Crystal	Space group	Case	Method	Volume per atom [A^3/atom]
Ge$_2$SeSnTe$_2$	Cm, no. 8	+1.5% uniaxial strain parallel to [010]	PET-OMAD-S (machine-learned potential)	26.3